First-principles data

At the HSE06 level, Mn3Si4 (I4/mmm, no. 139) shows a calculated band gap of 0.0 eV.
According to PET-OMAD-S (machine-learned potential), Cd4SeTeS2 (Amm2) has an energy of formation of -0.5 eV per atom.
According to PBEsol, Nb6ON5 (I4/mmm) (remark: doubtful: the cell and its end members may not have kept one structure) has an energy of mixing from NbO and NbN in the Pm-3m structure of -58.23 meV/atom.
At the PBEsol+DMFT level, ScCoZn (P31m) shows a largest lasting moment of a d shell in the paramagnet of 0.165 μB and a largest instantaneous moment of a d shell of 1.371 μB.
According to PBEsol, the neutral V_Co defect (next to 4 Co and 8 Mn) in Mn5Co3 (Cmmm, no. 65) (supercell size: 32 atoms) (remark: doubtful) has a mean outward shift of the defect site's first shell of neighbours of -0.016 Å and a largest shift of a host atom of 0.044 Å.
According to r2SCAN, the neutral Zr_Ba defect (14-fold site) in Ba2ZrTiN4 (P4mm, no. 99) (supercell size: 32 atoms) (remark: doubtful: the moment doesn't fit the electron count, so bands are partly filled on this k-mesh) has a net spin moment of the cell of 0.533 μB and a largest spin moment on one atom of 0.072 μB.
According to v2-sregTM, the neutral V_Mg defect (next to 8 Mg, 5 Pt and 2 Zr) in Mg3ZrPt2 (Pmc21, no. 26) (supercell size: 24 atoms) has a density of states within about 0.4 eV of the Fermi level of 0.538 states/eV per atom.
At the HSE06 level, a neutral Si vacancy in Hg4SiSe6 (Cc) (44-atom cell, from the pure elements) shows a defect formation energy of 3.0 eV.
According to r2SCAN, the neutral V_P defect (site 1 of 4) in GaAl4P4Sb (Cm, no. 8) (supercell size: 30 atoms) has a calculated gap between filled and empty levels of 0.000 eV.
According to PET-OMat-S (machine-learned potential), Zn2Al2InMnS8 (C2/m, no. 12) has a transverse speed of sound in a polycrystal of 3.089 km/s and an elastic Debye temperature of 383.2 K.
At the rMS-RPBEl level, germanium-III shows a calculated band gap of 0.5 eV.
At the r2SCAN+SOC level, the Au_Ir defect (site 2 of 4) in La3Ir8In (Cm, no. 8) (1-in-24 replacement) shows a density of states within about 0.4 eV of the Fermi level of 0.816 states/eV per atom.